Formula; Symmetry; System; lab value; Theory; Remark; Ionization potential [eV]
rhombohedral NaNdSe₂; No. 166; (0001) face, terminated by a half-occupied layer of Na, with Se beneath, from the bulk band edges; -; r2SCAN+rVV10; 4f levels left out; 3.7
triclinic Cu₄Ga₃AlSe₈; No. 1; (112) face, Cu₂Ga₂Se₄-terminated, with Cu₂GaAlSe₄ beneath, from the bulk band edges; -; DFT (r2SCAN); -; 5.1
monoclinic BaMgMnF₇; No. 14; (103̄) face, terminated by a half-occupied layer of BaMgMnF₇, with BaMgMnF₇ and BaMgMnF₇ beneath, from the bulk band edges; -; r2SCAN+U; -; 7.2
monoclinic Ca₄GeN₄; No. 14; (100) face, Ca-terminated, with N beneath, from the bulk band edges; -; hybrid DFT (HSE06); -; 3.3
hexagonal AcCl₃; No. 176; (112̄0) face, Cl-terminated, with Cl beneath, from the bulk band edges; -; hybrid DFT (HSE06); -; 8.7
Ti3Pt4Bi2Sb2; I-42m; (101) surface, ending in half a plane of Bi over Pt, from the bulk band edges; -; hybrid DFT (HSE06); -; 4.6
orthorhombic RuOF₂; No. 71; (001) face, F-terminated, with RuO beneath, from the bulk band edges; -; r2SCAN+rVV10; -; 6.9
trigonal WSeS; No. 164; (0001) face, S-terminated, with W beneath, from the bulk band edges; -; hybrid DFT (HSE06); -; 5.6
Cu2CdSiTeS3; Cm; (111) surface, ending in Cu over S, from the bulk band edges; -; hybrid DFT (HSE06); -; 5.8
rhombohedral MgCdSe₂; No. 160; (101̄4) face, terminated by a half-occupied layer of MgCd, with 2 Se beneath, from the bulk band edges; -; hybrid DFT (HSE06); -; 6.8
tetragonal Ag₄SiO₄; No. 86; (111) face, O-terminated, with Ag beneath, from the bulk band edges; -; DFT (r2SCAN); -; 5.8
orthorhombic Cd₂BeO₃; No. 36; (110) face, O-terminated, with CdBeO beneath, from the bulk band edges; -; hybrid DFT (HSE06); -; 7.0
galena (PbS); Fm-3m; (111) surface, ending in half a plane of Pb over S, from the bulk band edges; PbS (Fm-3m): ionisation energy 5 eV (photoemission threshold); r2SCAN+rVV10; -; 3.9
orthorhombic NaAlO₂; No. 33; (100) face, O-terminated, with NaAl beneath, from the bulk band edges; -; hybrid DFT (HSE06); -; 7.2
Ba2TaN3; C2/c; (010) surface, ending in 2 Ba over 2 N, 2 Ba and 2 N, from the bulk band edges; -; hybrid DFT (HSE06); -; 2.7
C6H4Cl2CuN2S; P21/m; (010) surface, ending in H over C, from the bulk band edges; -; r2SCAN+rVV10; -; 5.5
rhombohedral Ba₂CoB₆O₁₂; No. 148; (011̄5) face, O-terminated, with O and O beneath, from the bulk band edges; -; r2SCAN+U; -; 5.7
defect chalcopyrite CdGa₂Se₄; -; (102) face, Se-terminated, with CdGa₂Se₃ beneath, from the bulk band edges; -; r2SCAN+rVV10; -; 6.4
tetragonal Zn₂GeSiAs₄; No. 82; (001) face, terminated by a half-occupied layer of As, with ZnGe beneath, from the bulk band edges; -; hybrid DFT (HSE06); -; 5.4
tetragonal HgCdTe₂; No. 115; (112) face, HgCdTe₂-terminated, with HgCdTe₂ beneath, from the bulk band edges; -; r2SCAN+rVV10; -; 5.2
monoclinic Ba₃Bi₂(PO₄)₄; No. 15; (100) face, Ba-terminated, with O beneath, from the bulk band edges; -; DFT (r2SCAN); -; 5.9
tetragonal KPb₂Br₅; No. 140; (101) face, terminated by a half-occupied layer of Br, with Br and Pb beneath, from the bulk band edges; -; r2SCAN+rVV10; -; 6.7
triclinic Bi₂AlSe₂BrCl₄; No. 2; (010) face, Cl-terminated, with a half-occupied layer of Br and Bi beneath, from the bulk band edges; -; hybrid DFT (HSE06); -; 6.9
monoclinic C₉H₄FeN₂O₄; No. 14; (102̄) face, OH-terminated, with H beneath, from the bulk band edges; -; r2SCAN+rVV10; -; 4.0